Mg2La2Pd in I4/mmm, +3% biaxial strain in the (001) plane by r2SCAN (remark: doubtful) -> density of states within about 0.2 eV of the Fermi level 0.770 states/eV per atom
Nb<sub>3</sub>S<sub>5</sub>Te in Cm, monoclinic by rVV10 -> volume 22 Å³/atom
Sc<sub>2</sub>Te in I4/mmm, tetragonal by PET-OMat-S (machine-learned potential) -> bulk modulus 68 GPa
InBiCl6 in P312 by r2SCAN+D3(BJ) -> volume 29 Å³/atom
Nb<sub>3</sub>W<sub>5</sub> in Pm, monoclinic by PBEsol+SOC -> density of states within about 0.2 eV of the Fermi level 0.812 states/eV per atom
AlGa<sub>4</sub>Sb<sub>5</sub> in Imm2, orthorhombic by r2SCAN -> volume 29 Å³/atom
Be<sub>2</sub>TeSe in Cmmm, orthorhombic by LDA -> electron effective mass 0.44 m_e
AuPdLaCa in Amm2, orthorhombic, with the lattice vectors of CaLaPdCu by r2SCAN -> density of states within about 0.2 eV of the Fermi level 0.612 states/eV per atom, mean Fermi velocity 4.573 10⁵ m/s, Drude plasma energy (mean over directions) 4.091 eV, resistivity times mean free path, ρλ (mean over directions) 15.39 10⁻¹⁶ Ω m²
SrRhFeB2 in I-4m2 by SevenNet-l3i5 (machine-learned potential) -> bulk modulus 83 GPa
HfNbFe in Imma by PBEsol (remark: without LO-TO splitting) -> highest zone-center phonon 318 cm-1
Al<sub>3</sub>As<sub>2</sub>N in Cmc2<sub>1</sub>, orthorhombic by LAK (remark: doubtful: it includes the strain energy of another functional's geometry) -> energy of mixing from AlN and AlAs in the P63mc structure 182.6 meV/atom
ZnMgO<sub>2</sub> in Cm, monoclinic by r2SCAN -> formation energy -2.2 eV/atom